{"formula": "H2CuSe2O6", "sg": "P21/c", "xc": "DFT (r2SCAN)", "remark": "not the ground state", "largest spin moment on one atom [μB]": 0.701}
{"formula": "L12 Pt3Cr(311)", "case": "5.8 Å film", "xc": "hybrid DFT (HSE06)", "remark": "doubtful: the result may have an error that comes from the set-up or the analysis", "largest spin moment on one atom [μB]": 3.525}